Calculated properties

- Si, substitutional C next to substitutional Au, charge 0, spin 1/2, about Cs symmetry, nucleus: Si with 4 Si at 2.36 Å, 3.87 Å from the atom with the most spin: DD-PBE0 on HSE06 geometries (remark: the isotropic part lacks core polarization) ²⁹Si isotropic hyperfine coupling constant -13.0 MHz, ²⁹Si anisotropic hyperfine parameter b (with A∥ = a + 2b) -3.21 MHz